Crystal	Symmetry	Method	Remark	Result
PtC8H12S4	P-1	r2SCAN with spin–orbit coupling	-	hole-band spin splitting 0.00 meV; spin-splitting coefficient α_VB 0.00 eV Å; spin splitting of the conduction band 0.00 meV; k-linear conduction-band spin-splitting coefficient 0.00 eV Å
MnNiCu14	Amm2	r2SCAN	-	mean Bader charge on manganese atoms 0.68 e; mean Bader charge on nickel atoms -0.21 e; mean Bader charge on copper atoms -0.03 e
LaCuIn	P-62m	r2SCAN	-	reflectivity at 450 nm 54 %; reflectivity at 550 nm 59 %; reflectivity at 633 nm 58 %; reflectivity at 650 nm 58 %
BiCu2F6	C2/m	r2SCAN	metallic, and in good metals electrons carry most of the heat	ratio of bulk to shear moduli (K/G) 4.64; P-wave velocity V_P 3.60 km/s; transverse wave speed c_T 1.47 km/s; v_m 1.67 km/s; Debye temperature (Θ_D) 205 K; κ_ph,min 0.62 W m-1 K-1
WRh5Pt2	I4/mmm	r2SCAN	-	mean Bader charge on tungsten atoms 1.21 e; mean Bader charge on rhodium atoms -0.14 e; mean Bader charge on platinum atoms -0.25 e
AgAuCl2	C2/m	r2SCAN+rVV10	-	hole density-of-states effective mass 1.4 m₀; valence-band effective DOS at 300 K 4.1e+19 per cm³; E(VB) − E(VB−1) 0.29 eV
RbNdTe2	R-3m	r2SCAN+rVV10	-	electron effective mass 0.49 m₀
NH4CsF2	Pnma	r2SCAN	-	mean Cs Bader volume 36.3 Å³; mean N Bader volume 17.4 Å³; mean H Bader volume 2.3 Å³; mean F Bader volume 17.8 Å³
Fe2RhCu	I4/mmm	r2SCAN with spin–orbit coupling	-	MCA constant 2.60 MJ/m³; MAE 0.41 meV per magnetic atom; anisotropy field 4.1 T; dimensionless magnetic hardness (κ) 1.13; theoretical (BH)_max 505 kJ/m³; spin-only saturation magnetization μ₀M_s 1.59 T
Y3Mg3RhAu2	P-62m	r2SCAN	-	plasma frequency ω_p 3.42 eV; r.m.s. Fermi speed 3.17 ×10⁵ m/s; λ × ρ_0 15.4 ×10⁻¹⁶ Ω m²; minimum plasma frequency 2.66 eV; plasma frequency along the direction where it is highest 4.58 eV; resistivity–mean free path product along the best axis 9.13 ×10⁻¹⁶ Ω m²
NiIn2	Fddd	r2SCAN	-	volume-normalised absorption cross-section of a small spherical particle in water over 400–700 nm 10 μm²/μm³; volume-normalised absorption cross-section of a small spherical particle in water over 700–1350 nm 5.7 μm²/μm³
BaPdZn3	Cmcm	r2SCAN	-	mean Ba Bader volume 26.4 Å³; mean Pd Bader volume 21.0 Å³; mean Zn Bader volume 19.3 Å³
Ca2LaYS4	P2/m	r2SCAN	-	44 component of the elastic stiffness tensor in Voigt notation 61.7 GPa; 55 component of the elastic stiffness tensor in Voigt notation 61.1 GPa; 66 component of the elastic stiffness tensor in Voigt notation 48.4 GPa; 15 component of the elastic stiffness tensor in Voigt notation -20.3 GPa; 25 component of the elastic stiffness tensor in Voigt notation 20.9 GPa; 35 component of the elastic stiffness tensor in Voigt notation 0.3 GPa
V2Mo5Cr	Pbam	r2SCAN	-	plasma frequency ω_p 5.65 eV; r.m.s. Fermi speed 6.43 ×10⁵ m/s; λ × ρ_0 10.7 ×10⁻¹⁶ Ω m²; minimum plasma frequency 4.91 eV; plasma frequency along the direction where it is highest 6.08 eV; resistivity–mean free path product along the best axis 9.37 ×10⁻¹⁶ Ω m²
LiSrRuF6	P312	r2SCAN shifted to the HSE06 gap	-	index of refraction at 589 nm for light polarized perpendicular to the c-axis 1.53; refractive index n_c at 589 nm 1.52
Ni2MnGeO6	R3	r2SCAN+U	-	Curie point 95 K; magnetic ordering temperature in the mean-field approximation 145 K; Curie-Weiss temperature θ_CW -68 K; width of the magnon spectrum 37 meV
Y6AgIn	I4/mmm	r2SCAN	metallic, and in good metals electrons carry most of the heat	ratio of bulk to shear moduli (K/G) 1.69; P-wave velocity V_P 4.12 km/s; transverse wave speed c_T 2.37 km/s; v_m 2.63 km/s; Debye temperature (Θ_D) 254 K; κ_ph,min 0.52 W m-1 K-1
LaZn2AlSi	Imm2	r2SCAN	-	unscreened intraband plasma energy 3.14 eV; minimum unscreened plasma energy over polarizations 2.45 eV; energy of the lowest plasmon mode 14.05 eV; percentage of solar radiation absorbed by an opaque slab 41 %; T_vis of a 10 nm film 21 %; spectral extent of optical hyperbolicity 0.00 eV
Mg5ZnGa6	Immm	r2SCAN	-	ε_2 at 3 eV excluding the intraband (Drude) term 11; ε_2 at 5 eV excluding the intraband (Drude) term 2.0
Ba3BiTe2O9	P-3m1	r2SCAN	-	mean Bader charge on barium atoms 1.62 e; mean Bader charge on bismuth atoms 1.94 e; mean Bader charge on tellurium atoms 2.53 e; mean Bader charge on oxygen atoms -1.32 e
Ca3La2Ir3O14	C2/m	r2SCAN	-	11 component of the elastic stiffness tensor in Voigt notation 263 GPa; 12 component of the elastic stiffness tensor in Voigt notation 109 GPa; 13 component of the elastic stiffness tensor in Voigt notation 95.9 GPa; 22 component of the elastic stiffness tensor in Voigt notation 296 GPa; 23 component of the elastic stiffness tensor in Voigt notation 95.9 GPa; 33 component of the elastic stiffness tensor in Voigt notation 219 GPa
Zr4TiZn	Cmmm	r2SCAN	-	atomic volume 21.0 A^3/atom
LaNiP2	I-4m2	r2SCAN	-	density of states at the Fermi level 0.42 per eV per atom
RaSrPb2O6	Pmc21	r2SCAN	-	m_h* (∥ a) 1.8 m₀; hole eff. mass (c direction) 1.9 m₀; hole eff. mass (b direction) 2.4 m₀
NiCu15	P-6m2	r2SCAN	-	smallest copper–copper separation d_min 2.51 angstrom; shortest Ni–Cu distance 2.52 angstrom
Ca(H2PO4)2·H2O	P-1	r2SCAN+rVV10	-	hole density-of-states effective mass 10 m₀; valence-band effective DOS at 300 K 7.9e+20 per cm³; E(VB) − E(VB−1) 0.00 eV
LaPd2Si3	I4/mmm	r2SCAN	-	n(La 5d) per atom summed over filled states 2.3; mean energy of the filled lanthanum 5d states measured from the Fermi level -2.64 eV; n(La 4f) per atom summed over filled states 0.2; mean energy of the filled lanthanum 4f states measured from the Fermi level -2.15 eV; n(Pd 4d) per atom summed over filled states 9.2; mean energy of the filled palladium 4d states measured from the Fermi level -4.06 eV
K6GaP5	Pmmn	r2SCAN	-	r²SCAN bandgap excluding SOC 0.38 eV
Ba3AlSn2O9	P-3m1	r2SCAN	-	shortest Al–O distance 1.95 angstrom; shortest Sn–O distance 2.06 angstrom; shortest Ba–O distance 2.85 angstrom
SrAlO(BO3)	Pccn	r2SCAN	-	electron DOS effective mass 0.51 m₀; conduction band effective density of states N_c at 300 K 9.3e+18 per cm³; E_CB2 − E_CB1 0.46 eV; hole effective mass m_h* 8.2 m₀; hole density-of-states effective mass 13 m₀; valence-band effective DOS at 300 K 1.1e+21 per cm³
CdCoPu2O8	Cmmm	r2SCAN+U shifted to the HSE06 gap	-	direct optical absorption onset E_onset at 10 μm⁻¹ 2.15 eV; absorption coefficient at 589 nm from direct transitions 0.00 per μm; photovoltaic efficiency limit of a 0.5 μm film from direct optical transitions 19.0 %
Cr3N2	C2/m	r2SCAN	-	n(Cr 3d) per atom summed over filled states 4.7; mean energy of the filled chromium 3d states measured from the Fermi level -2.75 eV; n(N 2p) per atom summed over filled states 4.2; mean energy of the filled nitrogen 2p states measured from the Fermi level -5.78 eV